First-principles data

anatase cell of 8 TiO₂ units with 4 Sc and 4 Ta occupying Ti positions, lowest-energy config. found, stress = 0, SG P2/c
functional: DD-PBE0 on r2SCAN+rVV10 geometries
remark: not checked against measurements
computed band gap: 5.8 eV

interstitial Nb in amorphous W₂N, relaxation started from the biggest holes in the network, averaged over sites
functional: PBEsol on r2SCAN geometries
remark: not checked against measurements; a learned potential made the glass; the glass settled further at some sites
solution energy referenced to bulk Nb: -0.87 eV

α-Al2O3 in R-3c, Pd on Al's site, charge -3, atom: Pd with 3 O at 2.10 Å, part of the defect
functional: PBEsol ΔSCF on r2SCAN geometries
remark: such values missed their lab check, which had only other elements
Pd 3d core-level shift with respect to Pd_Al in the +1 charge state: -9.08 eV

the reaction CH2C(O)CHCHCHCH* → CH2C(O)CHCCHCH* + H* on Rh(111)
functional: harmonic transition-state theory on rev-vdW-DF2
remark: this method missed its lab check on barriers
log₁₀ of the forward rate constant kf (s⁻¹) at 200 °C: 9.4
log₁₀ of the forward rate constant kf (s⁻¹) at 300 °C: 10.1
log₁₀ of the forward rate constant kf (s⁻¹) at 400 °C: 10.5
log10(k_rev/s⁻¹) at 300 °C, per site at unit coverages: 8.3